First-principles data

Q: What does r²SCAN give for the neutral point defect B_i in ScSe (scandium monoselenide) in No. 194 (36-atom cell, Sc-rich) (remark: doubtful: it includes the strain energy of another functional's geometry)?
A: The energy of formation is 3.13 eV.

Task: estimate the r2SCAN+D4 result for the neutral point defect Vac_P (next to 1 Al, 1 Ga and 2 In) in ordered In0.2Ga0.4Al0.4P in No. 8 (30-atom cell, from the pure elements) (remark: doubtful: it includes the strain energy of another functional's geometry).
Answer: energy of formation 3.22 eV

Q: What does SevenNet-0 (machine-learned potential) give for the neutral point defect Vac_La (next to 3 P and 3 Te) in La8AsP3Te4 in No. 166 (32-atom cell, from the pure elements)?
A: The energy of formation is 2.75 eV.

Q: What does HSE give for the neutral point defect Ge_Si in Sn3Ge7Si2 in No. 5 (36-atom cell, from the pure elements) (remark: doubtful: it includes the strain energy of another functional's geometry)?
A: The energy of formation is -0.11 eV.

Q: What does r²SCAN give for a neutral Sn vacancy (next to 3 Sb and 3 Se) in Sn6Sb2TeSe3 in P-1 (36-atom cell, from the pure elements) (remark: doubtful: the cells may differ in a second way, such as a distortion that only some of them made, so their differences needn't come from the stated change)?
A: The energy of formation is 0.50 eV.

Task: estimate the r2SCAN+rVV10 result for the neutral point defect Vac_Cr in CrAuF6 in No. 148 (32-atom cell, from the pure elements).
Answer: energy of formation 10.35 eV

Task: estimate the HSE result for the neutral point defect B_i in Mn2Rh6B in No. 225 (36-atom cell, from the pure elements) (remark: doubtful: it includes the strain energy of another functional's geometry).
Answer: energy of formation -0.60 eV

Task: estimate the PET-MAD-S 1.6 (machine-learned potential) result for a neutral Se vacancy in a sheet of Pd5SnSe2 (32-atom cell, from the pure elements).
Answer: energy of formation 1.71 eV

Task: estimate the HSE result for a neutral Se vacancy (site 2 of 4) in HfSnPt2Se8 in C2/m (24-atom cell, from the pure elements) (remark: doubtful: it includes the strain energy of another functional's geometry).
Answer: energy of formation 1.80 eV

Task: estimate the r²SCAN result for the neutral point defect Nb_W in ordered Nb2W0.5Mo2.5 in No. 123 (40-atom cell, from the pure elements).
Answer: energy of formation -0.21 eV

Q: What does r2SCAN+D3(BJ) give for the neutral point defect Vac_N (next to 4 In) in ordered In1.5Al0.5NP in No. 38 (32-atom cell, from the pure elements)?
A: The energy of formation is 1.02 eV.

Q: What does SevenNet-0 (machine-learned potential) give for the neutral point defect Ga_Sc in ordered Sc0.4In0.4Ga0.2N in No. 71 (30-atom cell, from the pure elements)?
A: The energy of formation is 3.96 eV.

Task: estimate the PET-OMat-S (machine-learned potential) result for a neutral B interstitial in Ca2LaSe3 in P-3m1 (24-atom cell, from the pure elements).
Answer: energy of formation 2.91 eV

Task: estimate the HSE result for the neutral point defect H_i in Ti6Ga2C in No. 189 (27-atom cell, from the pure elements) (remark: doubtful: it includes the strain energy of another functional's geometry).
Answer: energy of formation -0.73 eV

Q: What does HSE give for the neutral point defect Vac_Pt (5-fold site) in La2Pt3AgSn4 in No. 115 (30-atom cell, from the pure elements) (remark: doubtful: it includes the strain energy of another functional's geometry)?
A: The energy of formation is 2.28 eV.

Task: estimate the r²SCAN result for the neutral point defect Va_N (next to 3 Hf and 3 Zr) in Hf3Zr4VN8 in No. 166 (32-atom cell, from the pure elements).
Answer: energy of formation 3.57 eV